First-principles data

PBEsol+DMFT predicts that HfVRuNi [No. 99] has a max. long-lived d moment (PM state) of 0.367 μ_B, a largest instantaneous d-shell magnetic moment of 1.902 μ_B and a quasiparticle mass enhancement of 1.319.
PBEsol+DMFT predicts that Nb6GeSb [No. 200] (1 + 1 superlattice) has a max. long-lived d moment (PM state) of 0.106 μ_B, a largest instantaneous d-shell magnetic moment of 1.734 μ_B and a quasiparticle mass enhancement of 1.116.
PBEsol+DMFT predicts that Fe3Co3Pt2 [No. 11] (2 + 2 superlattice) has a max. long-lived d moment (PM state) of 1.906 μ_B, a largest instantaneous d-shell magnetic moment of 2.462 μ_B and a quasiparticle mass enhancement of 3.025.